{"formula": "ZrSn2Ga", "sg": "I4/mmm", "xc": "LDA", "atomic volume [Å³ per atom]": 20.5}
{"formula": "BaCd2Sb2", "sg": "Fmmm", "xc": "r²SCAN", "atomic volume [Å³ per atom]": 31.2}
{"formula": "RuSi (ruthenium monosilicide)", "sg": "P4/nmm", "xc": "LDA", "atomic volume [Å³ per atom]": 12.8}
{"formula": "LuCoPO", "sg": "P4/nmm", "case": "-1.5% biaxial strain in the (001) plane", "xc": "PBEsol", "atomic volume [Å³ per atom]": 13.2}
{"formula": "Mg2CdZn2S5", "sg": "R3m", "xc": "PBEsol", "atomic volume [Å³ per atom]": 21.6}
{"formula": "Mg2Al3In3", "sg": "C222", "xc": "PET-OMat-S (machine-learned potential)", "atomic volume [Å³ per atom]": 21.3}
{"formula": "NaSr2TlCl6", "sg": "R3", "xc": "r²SCAN", "atomic volume [Å³ per atom]": 31.6}
{"formula": "cubic Mn2RuSn", "sg": "F-43m", "case": "-1% biaxial strain in the (111) plane", "xc": "r²SCAN+rVV10", "atomic volume [Å³ per atom]": 15.3}
{"formula": "HfTa2Nb2", "sg": "C2/m", "xc": "r²SCAN+SOC", "atomic volume [Å³ per atom]": 18.8}
{"formula": "Ba2NiCu", "sg": "Amm2", "xc": "PBEsol", "atomic volume [Å³ per atom]": 28.8}
{"formula": "MoP2 (molybdenum diphosphide)", "sg": "C2/m", "case": "at 6 GPa", "xc": "SevenNet-l3i5 (machine-learned potential)", "atomic volume [Å³ per atom]": 14.4}
{"formula": "LuAl2GaN4", "sg": "Pmm2", "xc": "r²SCAN", "atomic volume [Å³ per atom]": 12.0}
{"formula": "Ir2Si", "sg": "Fm-3m", "xc": "HSE06", "atomic volume [Å³ per atom]": 14.6}
{"formula": "CuGaSeTe", "sg": "I2_12_12_1", "case": "+2.4% biaxial strain in the (100) plane", "xc": "r²SCAN", "atomic volume [Å³ per atom]": 25.0}
{"formula": "RbKAu2S2", "sg": "Amm2", "xc": "LDA", "atomic volume [Å³ per atom]": 26.0}
{"formula": "BeCu2PbSe4", "sg": "I-42m", "xc": "PBEsol", "atomic volume [Å³ per atom]": 21.7}